Calculated properties

With r2SCAN, we obtain for V_O with 2 N substituting for 2 adjacent O, near the amorphous SiO$_2$/amorphous InGaZnO$_4$ interface (within non-crystalline InGaZnO$_4$, 2.2 Å from interface no. 1) (remark: one site in one model; a lower structure may be missing; not checked against measurements) a passivation energy relative to N$_2$ and O$_2$ molecular reservoirs (negative = exothermic), E$_F$ at midgap of amorphous InGaZnO$_4$ of 8.82 eV.